Computed values

Within r2SCAN+rVV10 with HSE06 band edges, a film of bismuth(0001) on scandium oxide (110) (bixbyite type) is found to have an n-type Schottky barrier of 2.89 eV.
Within r2SCAN with HSE06 band edges, La₃Sn₇ on cadmium telluride (001) (remark: this method failed its lab check) is found to have an n-type Schottky barrier of 0.32 eV and a p-type Schottky barrier of 0.93 eV.
lanthanum monoselenide on c-BN(001) was studied in r2SCAN with HSE06 band edges (remark: this method failed its lab check), where its n-type Schottky barrier equals 3.43 eV and its p-type Schottky barrier equals 2.35 eV.
Fm-3m ErSb(100) on P42/mnm GeO2(100) was studied in r2SCAN+rVV10 with HSE06 band edges (remark: this method failed a lab check: a barrier's change between two metals on one substrate; 4f levels left out), where its n-type Schottky barrier equals 0.06 eV and its p-type Schottky barrier equals 3.69 eV.
Within r2SCAN with HSE06 band edges, ZrN on 3C-SiC(110) (remark: this method failed its lab check) is found to have an n-type Schottky barrier of 0.51 eV and a p-type Schottky barrier of 1.71 eV.
Within r2SCAN+rVV10 with HSE06 band edges, R-3m PtCoO2(01-12) on R-3m ScAlCO(10-11) (remark: this method failed a lab check: a barrier's change between two metals on one substrate) is found to have an n-type Schottky barrier of 1.13 eV and a p-type Schottky barrier of 0.04 eV.
a film of tin(100) on SnO2-terminated barium stannate (001) (cubic perovskite type) was studied in r2SCAN+rVV10 with HSE06 band edges, where its n-type Schottky barrier equals -0.22 eV.
Within r2SCAN+rVV10 with HSE06 band edges, a film of gold(111) on Zr-terminated calcium zirconate (010) (orthorhombic perovskite type) is found to have an n-type Schottky barrier of 2.90 eV.
Within r2SCAN with HSE06 band edges, ScNiGa2 on ZnO(10-10) (remark: this method failed its lab check) is found to have an n-type Schottky barrier of -0.59 eV and a p-type Schottky barrier of 3.08 eV.
Within r2SCAN with HSE06 band edges, MoNi₃ on InAlP₂(001) (remark: this method failed its lab check) is found to have an n-type Schottky barrier of 1.10 eV and a p-type Schottky barrier of 1.13 eV.
Within r2SCAN with HSE06 band edges, terbium on In₂AsP(110) (remark: this method failed a lab check: a barrier's change between two contacts on one III–V crystal; this method failed a lab check: a barrier's change between two nitrides or other such compounds on Si or Ge; 4f levels left out) is found to have an n-type Schottky barrier of -0.14 eV and a p-type Schottky barrier of 0.89 eV.
lutetium diboride on AlGaAs₂(110) was studied in r2SCAN with HSE06 band edges (remark: this method failed its lab check), where its n-type Schottky barrier equals 0.85 eV and its p-type Schottky barrier equals 0.89 eV.